When the (100) facet of Au₂InSb in Pmmn (6.5 Å slab) is calculated with PBEsol, the electron work function is 4.6 eV.
We ran r2SCAN on the (001) facet of WV in Imma (8.7 Å slab) and found that its electron work function is 4.9 eV.
When the (100) facet of Ta₃Ge₂ in P4/mbm (13.6 Å slab) is calculated with WC, the electron work function is 4.4 eV.
When the (112̄0) facet of ordered Mg₂PdGa₀.₅Al₀.₅ in P6̄m2 (10.9 Å slab) is calculated with r²SCAN+SOC, the electron work function is 4.3 eV.
We ran PBEsol on the (110) surface of RuCo4Ni3 in Pmm2 (6.1 Å film) and found that its electron work function is 5.2 eV.
We ran PBEsol on the (010) facet of Zn₇Ir₃ in C2/m (7.7 Å slab) and found that its electron work function is 4.6 eV.
When a slab model of the (111) surface of RhSr₂ (around 8 Å in thickness) is calculated with r2SCAN, the electron work function is 2.4 eV.
We ran PBEsol on the (100) surface of Ta2VRu5 in Pbam (10.7 Å film) and found that its electron work function is 4.2 eV.
When the (100) facet of ScYAs in P4/nmm (8.1 Å slab) is calculated with PBEsol, the electron work function is 3.4 eV.
When a slab model of the (110) surface of MoV₂ (≈11 Å thick, V → Ge substitution at the outermost V sites) is calculated with r2SCAN, the electron work function is 4.2 eV.
We ran r²SCAN+rVV10 on the (001) facet of Cu₈Ni in I4/mmm (3.6 Å slab) and found that its electron work function is 4.8 eV.
We ran PBEsol on the (010) facet of Al₄Ni₂Ru₃Nb in Amm2 (6.3 Å slab) and found that its electron work function is 4.9 eV.
We ran LDA on a sheet of CoSe in R-3m (1 layer) and found that its electron work function is 4.7 eV.
We ran LDA on the (110) facet of CoV₈ in I4/mmm (18.5 Å slab) and found that its electron work function is 5.2 eV.
When the (110) facet of MnCrV₂ in Fm3̄m (4.0 Å slab) is calculated with HSE06, the electron work function is 4.6 eV.
We ran r2SCAN on the (110) facet of InHfSc₂ in P4/mmm (6.9 Å slab) and found that its electron work function is 3.8 eV.